amorphous phase of GeS₂, reaction Ge-S + HCl → Ge-Cl + H-S of one molecule with one Ge-S bond, at a typical Ge–S–Ge linkage of 106°, breaking bond 2.22 Å, target Ge bonded to 4 S, leaving S to 2 Ge by r2SCAN+rVV10 (remark: this method missed its lab check on reaction energies; a learned potential made the glass) -> reaction free energy ΔG (T = 25 °C, p = 1 bar for each gas) 0.63 eV, reaction free energy ΔG (T = 400 °C, p = 1 bar for each gas) 1.17 eV, reaction free energy ΔG (T = 900 °C, p = 1 bar for each gas) 1.86 eV
orthorhombic Sb2Se3 in Pnma, Ba on Sb's site, on the 4c site with 6 Se neighbours at a mean 2.95 Å by HSE06 hybrid DFT (remark: not checked against measurements) -> most positive thermodynamically stable charge state 1 e, minimum stable charge state -1 e